Simulation summary

r2SCAN+rVV10 gives Ge<sub>2</sub>As<sub>2</sub>Se<sub>3</sub>S<sub>2</sub> in P-3m1 (remark: without LO-TO splitting) an ω<sub>max</sub>(Γ) of 285 cm⁻¹. r2SCAN predicts that LiBF<sub>4</sub> in Pmn2<sub>1</sub> (remark: without LO-TO splitting) has an ω<sub>max</sub>(Γ) of 1130 cm⁻¹.